We ran DFT (PBEsol) on a Se substitutional on P (Se_P) in BaIr2P2 [I4/mmm, #139] (1-in-10 replacement) and found that its ΔE_sub is 0.9 eV.
When the (11-20) surface of Ni2PAs [P-6m2] (5.2 Å film) is calculated with rVV10, the near-Fermi-level density of states (DOS, window half-width ≈ 0.2 eV) is 0.674 states/eV per atom.